Simulation summary

Q: What does PBEsol give for YPt2Ge2 [P4/nmm]?
A: The cell volume per atom is 18.1 A^3/atom.

Q: What does WC give for RbGaHf2O6 [P4/mmm]?
A: The theoretical electronic band gap is 1.70 eV.